First-principles data

According to r2SCAN+D3(BJ), a Rb<sub>4</sub>SSe(101) slab in P4/mmm (18.0 Å film) has a calculated direct gap E<sub>g</sub>,dir of 2.244 eV.